Calculated properties

Compound & Symmetry & Method & Remark & Result \\
\hline
MgRhCu4 & Cmmm & r2SCAN & - & magnetic moment 0.00 μB per atom \\
Ir₃Li(010) surface & Imm2 & PBE & - & surface formation energy 2.11 J m⁻² \\
Si with 1×10¹⁶ cm⁻³ Ga at +0.35% strain & - & VASP (PBEsol) & the next with an even envelope & separation from the next energy level 23.5 meV \\
Ir₂HfCa(010) surface & Cmcm & r2SCAN+rVV10 & - & surface formation energy 0.88 J m⁻² \\